First-principles data

Q: What does PBEsol give for YScGaN<sub>3</sub> (P3m1)?
A: The mean electron mass is 0.35 m_e.

Q: What does PBE+D3 give for HgTe (P3221) (+0.75% biaxial strain in the (0001) plane)?
A: The lowest optical phonon at the zone centre (negative if imaginary) is 37.47 cm⁻¹.

Task: estimate the HSE06 result for Sc4Al3N7 (C2/m).
Answer: calculated smallest direct gap 2.354 eV

Task: estimate the PBEsol result for Lu<sub>2</sub>ScAlO<sub>6</sub> (R-3).
Answer: density 7.683 g/cm³, mean distance to the nearest neighbour 1.980 Å, lattice constant a 5.434 Å, lattice constant c 13.13 Å and mean distance from the Lu site to its 3 nearest neighbours 2.174 Å